Crystal, Space group, System, Theory, Remark, Result
PbSnSeTe, Amm2, +1% biaxial strain in the (010) plane, HSE06, "doubtful: the k-points may have missed a band edge, or a crossing of bands", theoretical bandgap 0.3 eV
La2PtCuP2, P-6m2, -, optB86b-vdW, -, electronic DOS in a window of about ±0.2 eV centered on the Fermi energy 0.824 states/eV per atom
Al2 S1 Se2, Cm, -, r²SCAN, -, average electron effective mass 0.40 m_e
Pd1 Pt3, I4/mmm, -, HSE06, -, theoretical bandgap 0.0 eV
Ga2 Po1 Se4, I4/m, -, GGA-PBEsol, -, mh* (harmonic average over directions) 0.679 m_e; G_Hill 20.00 GPa; Young's modulus (Voigt–Reuss–Hill average) 45.98 GPa; second-order elastic constant C11 48.91 GPa; second-order elastic constant C12 -5.04 GPa
Ni1 Ru2, P-3m1, (0001)-plane biaxial strain: +1.6%, LDA, -, electronic DOS in a window of about ±0.2 eV centered on the Fermi energy 1.440 states/eV per atom; mean magnitude of the group velocity on the Fermi surface 3.526 10⁵ m/s
Cl1 I2 Rb3, Cmcm, -, PET-OMAD-S (machine-learned potential), -, enthalpy of formation -1.7 eV atom⁻¹
Au3 Mn2, I4/mmm, -, SevenNet-0 (machine-learned potential), not the ground state, enthalpy of formation -0.1 eV atom⁻¹
Co2 Mo1, Immm, -, GGA-PBEsol, -, lowest q = 0 optical phonon frequency ν_opt (minus sign if imaginary) 150.0 cm⁻¹
Co1 Ni1 Zr2, P21/m, at p = 4 GPa, EAM (force field), doubtful: it relaxed to a cell whose proportions differ from the given one's by over 8%, atomic volume 16 Å³/atom
SrCu2Sn2, C2/m, -, r²SCAN, -, lowest q = 0 optical phonon frequency ν_opt (minus sign if imaginary) 91.05 cm⁻¹
Ag1 Hg1 Li1 Se3 Si1 Te1, P1, -, GGA-PBEsol, -, lowest q = 0 optical phonon frequency ν_opt (minus sign if imaginary) 23.81 cm⁻¹